Calculated properties

Compound  System  Method  Remark  Potential energy with respect to the substrate at rest and the projectile at infinite separation [eV]
H-terminated Si(100)-(2×1) (one H per dimer atom)  one impact of a neutral 50 eV Ar atom, incident at 75° from the normal, on a line that passes 1.61 Å from H 1.4 Å above the top and 0.75 Å from H 1.4 Å above the top, slab at 0 K, at the moment of the greatest force on the projectile  PBEsol on r2SCAN geometries  not checked against measurements; one trajectory, not a mean  7.48
one-layer-thick 2D MoS₂  one impact of a neutral 25 eV N atom, 0° incidence along the surface normal, b = 1.44 Å and b = 1.89 Å for two top-layer S atoms, T_s = 0 K, when the projectile feels the largest force  r2SCAN+rVV10 on r2SCAN geometries  not checked against measurements; one trajectory, not a mean  3.43
fluorinated monoclinic HfO2(-111), with 18.3 F per nm²  one impact of a neutral 25 eV He atom, incident along the normal, on a line that passes 1.14 Å from F 1.0 Å above the top and 1.30 Å from Hf 0.5 Å below the top, slab at 0 K, at the moment of the greatest force on the projectile  DFT-r2SCAN  not checked against measurements; one trajectory, not a mean  16.81
free monolayer of h-BN  one impact of a neutral 25 eV F atom, incident along the normal, on a line that passes 0.71 Å from B at the top and 0.73 Å from N at the top, slab at 0 K, at the moment of the greatest force on the projectile  PBEsol on r2SCAN geometries  not checked against measurements; one trajectory, not a mean  10.99
α-cristobalite SiO₂ (101) with 4.9 Q3 silanols/nm², after 2.5 HF/nm² was added  one impact of a neutral 25 eV Ar atom, normal incidence, impact line 1.30 Å from an O atom 1.1 Å below the top and 0.26 Å from a Si atom 2.1 Å below the top, slab at 0 K, at peak force on the projectile  r2SCAN+rVV10 on r2SCAN geometries  not checked against measurements; one trajectory, not a mean  12.94
one-layer-thick 2D WSe₂  one impact of a neutral 50 eV Ar atom, perpendicular impact, aimed 1.12 Å laterally from a surface Se at the very top and 1.16 Å from a W atom 1.7 Å beneath the top, 0 K slab, at the instant of greatest force on the projectile  r2SCAN+rVV10 on r2SCAN geometries  not checked against measurements; one trajectory, not a mean  19.76
clean (100) surface of germanium with buckled dimers in a p(2×2) arrangement  one impact of a neutral 15 eV Ar atom, 0° incidence, aimed 0.1 Å from the midpoint of the widest opening between the uppermost atoms, line of flight 1.88 Å from a Ge atom lying 1.6 Å beneath the top and 0.26 Å from another Ge atom lying 3.0 Å beneath the top, T_slab = 0 K, at the force maximum on the projectile  DFT-r2SCAN  not checked against measurements; one trajectory, not a mean  10.80
reorganized amorphous Si₃N₄ network with fluorine and NH present  one impact of a neutral 25 eV Ne atom, incident along the surface normal, aim point 0.1 Å from the topmost Si, trajectory 0.69 Å from F (0.6 Å above the top) and 0.10 Å from Si (0.8 Å below the top), T = 0 K, at peak force on the projectile  PBEsol on r2SCAN geometries  not checked against measurements; one trajectory, not a mean; a learned potential made the glass  9.29